Calculations on monoclinic ordered SnTe0.25S0.75 (Pm) with r²SCAN+rVV10 yield a crystallographic density Dx of 5.42 g/cm³, an energy above the lowest-energy combination of other phases of 32 meV/atom and an E_coh per atom of 3.63 eV per atom.